Computed values

(11-20)-oriented Y₃AsS₂ surface (P-3m1), film 9.8 angstroms in thickness by TASK → electronic DOS in a window of about ±0.2 eV centered on the Fermi energy 0.497 states/eV per atom
rock-salt indium(III) arsenide by LDA → electronic DOS in a window of about ±0.2 eV centered on the Fermi energy 0.594 states/eV per atom, average Fermi velocity 8.410 10⁵ m/s
beta-silver aluminum oxide by r2SCAN+D3(BJ)-ATM → ΔHf -2.1 eV/atom
Co₇V₃ (C2/m) by LDA → electronic DOS in a window of about ±0.4 eV centered on the Fermi energy 1.030 states/eV per atom
(010)-oriented Ir₅Ta surface (Cmmm), film 17.4 angstroms in thickness by vdW-DF-cx → electronic DOS in a window of about ±0.2 eV centered on the Fermi energy 0.823 states/eV per atom
Ga₃AlCu₈Y₂ (P-4m2) by PBEsol → electronic DOS in a window of about ±0.4 eV centered on the Fermi energy 0.335 states/eV per atom, YCu₄Al₂–YCu₄Ga₂ mixing energy (I4/mmm endmembers as reference) -4.328 meV atom⁻¹
NiPd₃Se₈ (C2/m), ultrathin sheet, 1 monolayer by r2SCAN+D3(BJ) → valence band maximum below the vacuum level 5.5 eV
(001)-oriented Pb₂SrF₆ surface (Immm), film 6.2 angstroms in thickness by HLE16 → electron affinity (EA) 2.1 eV
ordered CdSe₀.₇₅Te₀.₂₅ (Cm) by PET-OMAD-S+D3(BJ) (machine-learned potential) → volume 29 Å³ per atom
(001)-oriented Pd₆Pt₂Nb surface (C2/m), film 5.9 angstroms in thickness by r2SCAN+D3(BJ) → γ_surf 2.1 J/m²
HgBa₂ (I4/mmm), Ga on the Hg site (Ga_Hg), site fraction 1/9 by PBEsol → electronic DOS in a window of about ±0.4 eV centered on the Fermi energy 0.924 states/eV per atom
MoCr4Pt (F-43m), neutral Mo-on-Pt antisite, 24-atom cell, from the pure elements by PET-OMAD-S (machine-learned potential) → E_f 0.2 eV